Calculated properties

Task: estimate the SevenNet-l3i5 (machine-learned potential) result for the (101) surface of Rb2TcCl2Br4 (space group I4/mmm) (11.7 Å film).
Answer: surface energy 0.04 J/m2

Task: estimate the BEEF-vdW result for the (110) surface of Ni2P2O7 (space group C2/m) (5.0 Å film) (remark: not the ground state; doubtful: it includes the strain energy of another functional's geometry).
Answer: surface energy 0.47 J/m2

Task: estimate the DFT-LDA result for a (001) slab of MoV3 (space group Cmcm, no. 63) (8.6 Å thin film) (remark: doubtful: it includes the strain energy of another functional's geometry).
Answer: surface energy 2.92 J/m2

Task: estimate the hybrid DFT (HSE06) result for a (11-20) slab of ordered Ti2CGe0.5Sn0.5 (space group P-6m2, no. 187) (7.8 Å thin film) (remark: doubtful: it includes the strain energy of another functional's geometry).
Answer: surface energy 2.29 J/m2

Q: What does r2SCAN+rVV10 give for a (010) slab of NiIrY2 (space group P21/m, no. 11) (4.1 Å thin film)?
A: The surface energy is 1.64 J/m2.

Task: estimate the DFT (r2SCAN) result for the (110) surface of FeNiCu2 (space group P4mm) (7.1 Å film).
Answer: surface energy 2.03 J/m2

Q: What does hybrid DFT (HSE06) give for the (10-11) surface of TiCo6Si6 (space group P6/mmm) (3.6 Å film) (remark: doubtful: it includes the strain energy of another functional's geometry)?
A: The surface energy is 1.70 J/m2.

Task: estimate the MS1 result for a (0001) slab of AgPt8 (space group P-31m, no. 162) (6.8 Å thin film) (remark: doubtful: it includes the strain energy of another functional's geometry).
Answer: surface energy 1.80 J/m2

Task: estimate the hybrid DFT (HSE06) result for a (0001) slab of Bi3Mn2 (space group R-3c, no. 167) (8.7 Å thin film) (remark: doubtful: it includes the strain energy of another functional's geometry).
Answer: surface energy 0.70 J/m2

Q: What does SCAN+rVV10 give for a (101) slab of AlTa (space group I41/amd, no. 141) (10.7 Å thin film) (remark: doubtful: it includes the strain energy of another functional's geometry)?
A: The surface energy is 2.38 J/m2.

Q: What does DFT (PBEsol) give for a (110) slab of α-ZrSi (space group Pnma, no. 62) (6.6 Å thin film)?
A: The surface energy is 2.06 J/m2.

Task: estimate the MACE-MPA-0 (machine-learned potential) result for a (101) slab of Sn2Co2Ca (space group I4/mmm, no. 139) (3.9 Å thin film).
Answer: surface energy 0.91 J/m2